Computed values

orthorhombic WHfSi₄ [Amm2, No. 38] | r2SCAN+rVV10 | DOS near EF (about ±0.2 eV): 0.508 states/eV per atom
cubic Nb₂SrBaO₆ [Fm-3m, No. 225] | MACE-MPA-0 (machine-learned potential) | atomic volume: 14 Å³/atom
Ba2PbSnO6 [P4/mmm], -0.5% biaxial strain in the (001) plane | r2SCAN | calculated Eg: 0.0 eV
monoclinic NbTaSc₂O₈ [P2, No. 3], uniaxially strained by -2.4% along [100] | PBEsol | CBM effective mass: 1.98 m_e
zinc-blende Si₀.₅Ge₀.₅ [F-43m, No. 216] | GFN1-xTB (tight binding) | calculated Vickers hardness (empirical relation): 5.885 GPa | longitudinal wave speed cL in a polycrystal: 5.958 km s⁻¹ | speed of sound (shear waves, polycrystal): 3.284 km s⁻¹ | elastic Debye temperature θD: 382.4 K
Sr2NF [R-3m] | PBE+D4 | calculated direct band gap: 1.644 eV
ZrTiS4 [Cmmm] | HSE03 (remark: doubtful: the step to a band edge, which was taken from another method's bands, may not hold here) | calculated direct band gap: 0.518 eV
LiScCoH5 [P4/nmm], -1.5% biaxial strain in the (001) plane | PBE | atomic volume: 8 Å³/atom